{"compound": "wurtzite AlN", "space_group": "P63mc", "system": "Cd on Al's site, charge +1, spin 1, about C1 symmetry, nucleus: N with 3 Al at 1.89 to 1.92 Å and 1 Cd at 2.20 Å, with the most spin, mean of 2 alike", "method": "r²SCAN on HSE06 geometries", "e²Qq/h (¹⁴N) [MHz]": 4.48, "spin density integrated over the atom's Voronoi cell [electrons]": 0.486}